Computed values

We ran WC on Ca1 Lu1 Zn1 [No. 107] and found that its volume is 25.3 Å³/atom. We ran DFT (PBEsol) on H6 In1 Li1 Ru1 [No. 149] and found that its volume is 9.7 Å³/atom. When Al3 Cu2 [No. 139] is calculated with DFT (PBEsol), the volume is 13.8 Å³/atom. When Al2 Ge1 Mn2 Si1 [No. 74] is calculated with SevenNet-l3i5 (machine-learned potential), the volume is 14.5 Å³/atom.